Formula & Symmetry & Functional & Incompressibility [GPa] & expt. \\
\hline
beta-InSe & P63/mmc & r2SCAN+rVV10 & 28 & InSe (γ, R3m): bulk modulus 24 GPa (single crystal, single-crystal XRD) \\